LDA on r2SCAN+rVV10 geometries predicts that a Pca2_1 HfO2 (100) slab in vacuum (6 cation layers) (clean slab at +3% equibiaxial strain, polar axis along [001]) (remark: not checked against measurements; it may have no barrier to the lower form; only metastable) has a surface formation energy (mean of both faces, relative to the equally strained crystal) of 1.75 J/m2, an E_rel (ref. bulk m-phase, P21/c, at zero strain) of 658.9 meV per cation and an absolute vacuum-level difference between the two surfaces of 0.00 eV.
r2SCAN on r2SCAN+rVV10 geometries gives a free-standing (011) film of 8 cation layers cut from monoclinic (P21/c) ZrO2 (with 1 NH3 taken up on each face per 38 Å² cell) (remark: not checked against measurements) a surface formation energy (mean of both faces, relative to the crystal and free NH3 at 0 K) of 0.94 J/m2, an excess energy over the bulk monoclinic (P21/c) polymorph and free NH3 molecules at 0 K of 278.0 meV per cation and a total-energy change on adsorption per NH3 added to the pristine slab (negative if stabilizing) of -1.538 eV.
PBEsol in Quantum ESPRESSO on r2SCAN+rVV10 geometries gives a free-standing (110) film of 4 cation layers cut from tetragonal (P42/nmc) Hf0.5Zr0.5O2 (indexed on a 3.6 × 3.6 × 5.2 Å cell, Hf and Zr in alternate planes, in-plane lattice relaxed, with areas as cut, bare, held to its symmetry) (remark: not checked against measurements; keeps its phase only while its symmetry is held) a surface formation energy (mean of both faces) of 1.97 J/m2.